DFT results

formula; space group; case; measured; functional; remark; result
MgAg6Cl8 (magnesium silver chloride); No. 225; neutral Cl self-interstitial (Cl_i), 30-atom cell, from the pure elements; -; r²SCAN+D4; doubtful: it includes the strain energy of another functional's geometry; formation energy E_f 1.13 eV
HfTiO4 (hafnium titanium oxide); No. 26; neutral Cu interstitial (Cu_i), 24-atom cell, from the pure elements; -; SevenNet-0 (machine-learned potential); doubtful; formation energy E_f 2.01 eV
WTe2; -; I substituting for Te in a sheet, 1 in 24; -; PBE; -; "calculated maximum bandgap in the neighbourhood of the Fermi energy 1.197 eV; calculated HOMO-LUMO gap 0.000 eV"
BiSbTe3; P21/m; -; -; PBE+D3(BJ); -; V/N 32.5 Å³ per atom
In4P2AsSb; No. 38; neutral In-on-Sb antisite (InSb), 32-atom cell; -; LDA; doubtful; "net magnetic moment of the simulation cell (spin only) 0.273 Bohr magnetons; maximum site-projected spin moment 0.056 Bohr magnetons"
AlBN2; No. 26; -; -; PBEsol; -; formation energy -1.16 eV atom⁻¹
Mg3Zn2O5; R-3m; Cu substituting for Mg (site 2 of 2), 1 in 12; -; r2SCAN; doubtful: it includes the strain energy of another functional's geometry; substitutional energy 5.09 eV
LaSi2TaO8(100) slab; No. 119; 10.4 Å film; -; PBE; -; surface formation energy 0.39 J m⁻²
CdI2-type HfSe2; -; nanosheet, 2 layers; -; r²SCAN+rVV10; -; E_vac − E_VBM 5.80 eV
Th3B2C3; P2/m; -; -; PBEsol; -; minimum interatomic distance 1.528 Å
MgO (magnesium oxide); -; (110) surface slab, about 10 Å thick, with Zn for the outermost Mg; -; HSE06; -; electron affinity 4.06 eV
Ta2W2CN3; No. 156; -; -; MACE-MPA-0 (machine-learned potential); -; "modulus of rigidity (Hill average) 124.3 GPa; Young's modulus E in the Hill approximation 333.5 GPa; C11 548.4 GPa; C12 256.2 GPa; C13 227.7 GPa; C33 633.7 GPa"
γ-Ge3N4; Fd-3m; C substituting for N, 6.25% C; -; PBE; -; "a 8.339 Å; average distance from the dopant site to its 4 nearest neighbors 2.005 Å; relative change in volume per atom 0.993 %"
Ag3In2BiO6 (silver indium bismuth oxide); No. 12; neutral Bi self-interstitial (Bi_i), 36-atom cell, from the pure elements; -; r²SCAN+rVV10; doubtful: it includes the strain energy of another functional's geometry; formation energy E_f 2.45 eV
Hg4GaVO8 (mercury gallium vanadium oxide); No. 22; neutral Hg vacancy (Vac_Hg) (site 1 of 2), 28-atom cell; -; PBEsol; -; "net magnetic moment of the simulation cell (spin only) 0.026 Bohr magnetons; maximum site-projected spin moment 0.099 Bohr magnetons"
Bi2InSbS2Te4; -; nanosheet; -; revPBE+D3(BJ); doubtful; electron affinity 4.28 eV
ZnTe (zinc telluride); -; (10-10) surface slab, about 11 Å thick, with Se for the outermost Te; -; HSE06@PBE; -; E_vac − E_VBM 5.98 eV
La3Y3Ta2O14 (lanthanum yttrium tantalum oxide); No. 6; -; -; PBE; doubtful; conduction-band effective mass 1.57 mₑ
Na3LiCr2O8 (sodium lithium chromium oxide); No. 38; -; -; PBE0; -; calculated VBM–CBM gap 4.90 eV
In2Ga3AlSbAs5; No. 8; substitutional Ge on the In site (GeIn) (next to 2 As and 2 Sb), 1 in 6; -; PBE+D3; -; calculated HOMO-LUMO gap 0.000 eV
KCl (potassium chloride); -; substitutional Na on the K site (NaK), 1 in 16; -; PBEsol; -; substitutional energy 0.47 eV
Ta2W3C2N3; No. 156; substitutional H on the N site (HN) (site 1 of 3), 16.7% H; -; WC; -; D(E) averaged from about 0.4 eV below to about 0.4 eV above E_F 0.208 states/eV per atom
Bi3SbTe6; No. 8; nanosheet, 2 layers; -; HSE03; -; electron affinity 4.39 eV
CaF2; Pnma; -; CaF2 (fluorite, Fm-3m): smallest direct gap = 11.7 eV (single crystal, Γ15-Γ1 interband transition, above exciton peak, reflection spectra); HSEsol; -; calculated minimum vertical band gap 9.894 eV
Ni2B (nickel boride); No. 140; (100) surface plane, 7.5 Å film; -; LDA; doubtful: it includes the strain energy of another functional's geometry; surface formation energy 3.27 J m⁻²
In2AlP2Sb; P-3m1; (11-20) surface, 5.7 Å film; -; PBEsol; -; surface formation energy 0.68 J m⁻²
Ti4Al2CN(10-10) slab; No. 164; 5.2 Å film; -; LDA; -; D(E) averaged from about 0.2 eV below to about 0.2 eV above E_F 0.825 states/eV per atom
HfTiN2; P-6m2; neutral B interstitial, 36-atom cell, from the pure elements; -; PBE; -; formation energy E_f 4.19 eV
BaSrTi2O6 (barium strontium titanium oxide); No. 225; -; -; CHGNet 0.3.0 (machine-learned potential); -; V/N 12.7 Å³ per atom
face-centered cubic Ti(110) slab; -; 8.6 Å film; Ti (P63/mmc): work function = 4.2 eV (photoelectric emission); PBEsol; -; workfunction 3.36 eV
PAsO4; Pnma; Ge substituting for P, 1 in 8; -; PBE+D3(BJ); -; "calculated maximum bandgap in the neighbourhood of the Fermi energy 4.382 eV; calculated HOMO-LUMO gap 0.229 eV"
MgSn3PbSe3Te2; Cm; -; -; SevenNet-0 (machine-learned potential); -; V/N 29.2 Å³ per atom